r2SCAN gives La4CoInBi (Cmcm) a magnetic moment of 0.00 μ_B/atom.
r2SCAN+rVV10 predicts that La6FeBr10 (P41) has a magnetic moment of 0.00 μ_B/atom.
r2SCAN gives CoRu3Al4 intermetallic (#139) a magnetic moment of 0.00 μ_B/atom.
r2SCAN predicts that PuCoSn (P-62m) has a magnetic moment of 1.49 μ_B/atom.
r2SCAN gives Zr2VAl3 (R-3m) a magnetic moment of 0.00 μ_B/atom.
r2SCAN predicts that Ti4TaNb2 intermetallic (#2) has a magnetic moment of 0.00 μ_B/atom.
r2SCAN gives Ti5MnAl2 intermetallic (#139) a magnetic moment of 0.26 μ_B/atom.
r2SCAN predicts that the magnesium indium uranium sulfide Mg2InUS6 (#146) has a magnetic moment of 0.10 μ_B/atom.
r2SCAN gives MnCu6Zn intermetallic (#12) a magnetic moment of 0.00 μ_B/atom.
r2SCAN+U predicts that CaTiSn(PO4)3 (#161) has a magnetic moment of 0.06 μ_B/atom.
r2SCAN gives La6Co3Ge (P21/m) a magnetic moment of 0.00 μ_B/atom.
r2SCAN+U gives MnInF3 (Ama2) a magnetic moment of 0.00 μ_B/atom.